PBEsol on HSE06 geometries predicts that Ir on Ga's site in zinc-blende GaAs (space group F-43m) (charge 0, spin 1, about Cs symmetry, nucleus: As with 1 Ir at 2.41 Å and 3 Ga at 2.46 to 2.47 Å, 2.41 Å from the atom with the most spin) (remark: the ground state is unsure; the isotropic part lacks core polarization; in a test radical the isotropic part was over 25% off the all-electron value) has an isotropic hyperfine coupling to arsenic-75 of 93.7 MHz and a ⁷⁵As anisotropic hyperfine constant b (A∥ = a + 2b) of 16.4 MHz.